[r²SCAN+rVV10] amorphous Ge35Sb26Se39 (remark: a learned potential made the glass): density = 5.203 g/cm³, Young's modulus = 32.9 GPa, mean coordination = 3.00, mean bond length = 2.573 Å, formation energy = -0.0582 eV/atom
[r²SCAN+rVV10] a-Zn-Sn-In-O (cation ratio Zn:Sn:In = 44:29:27) (remark: a learned potential made the glass): density = 6.406 g/cm³, Young's modulus = 115 GPa, mean coordination of the cations = 5.16, mean bond length = 2.070 Å, formation energy = -1.70 eV/atom
[r²SCAN+rVV10] amorphous Si74Zn26 oxide (remark: a learned potential made the glass): density = 2.785 g/cm³, Young's modulus = 59.3 GPa, mean coordination of the cations = 3.92, mean bond length = 1.707 Å, formation energy = -2.67 eV/atom
[a learned potential] amorphous aluminum silicon titanium oxide (Si/(Al+Si+Ti) = 0.47, Ti/(Al+Si+Ti) = 0.05): density = 2.507 g/cm³, number density = 73.49 atoms/nm³, mean coordination of the cations = 4.185